Task: estimate the optB88-vdW result for Ta3VCo2 in Fmm2, #42 (ε_[001] = +1%, uniaxial).
Answer: computed E_gap 0.00 eV

Q: What does HSE06 give for double perovskite Sr2AlNbO6 (ε_biax = +2.25% in the (111) plane, all other strains zero)?
A: The computed E_gap is 4.43 eV.

Q: What does PBEsol+DMFT give for Mn4VFeTi2N2 in I4/mmm, #139?
A: The computed E_gap is 0.00 eV.

Task: estimate the HSE12s result for InAl3N3Sb in Cm, #8.
Answer: computed E_gap 0.00 eV

Task: estimate the PBEsol result for Ru2Nb2C3 in C2/m.
Answer: computed E_gap 0.00 eV

Q: What does rVV10 give for C8H6I4 in P-1 (at 6 GPa)?
A: The computed E_gap is 1.62 eV.

Task: estimate the M08-HX result for ordered Sn0.5Ge0.5O2 in I-4m2, #119.
Answer: computed E_gap 7.35 eV

Q: What does HSE06 give for RbYSe2 in R-3m, #166?
A: The computed E_gap is 2.78 eV.

Task: estimate the HSE06+D3 result for C26H8F4N4S2 in P21/c, #14 (pressurized to 0.5 GPa).
Answer: computed E_gap 0.77 eV

Q: What does r2SCAN give for Ga4AlSb5 in Cm (+1.5% uniaxial strain along [0001])?
A: The computed E_gap is 0.43 eV.
Experiment gives Al0.2Ga0.8Sb (alloy, F-43m) a band gap of 0.94 eV (300 K, cast ingot, p-type 8.6e17 to 2.8e18 cm-3, optical).

Task: estimate the HSE06 result for Hf5MoIr4 in P4/mmm, #123.
Answer: computed E_gap 0.00 eV

Q: What does TASK give for CsMg4SbAs2 in P4/mmm, #123 (+1% (100) biaxial strain)?
A: The computed E_gap is 2.07 eV.

Q: What does HSE06 give for Ba2MnTeO6 in P4/mmm, #123?
A: The computed E_gap is 0.00 eV.

Task: estimate the GFN1-xTB (tight binding) result for TiSi3C4 in Amm2, #38.
Answer: computed E_gap 0.96 eV

Q: What does PBEsol give for MgZnHg4S2Se4 in Cm, #8 (remark: doubtful: the gap is so narrow that the bands may be crossed or inverted)?
A: The computed E_gap is 0.04 eV.

Q: What does HSE06 give for Fe3CoMn2 in C2/m, #12 (+0.8% (001) biaxial strain)?
A: The computed E_gap is 0.00 eV.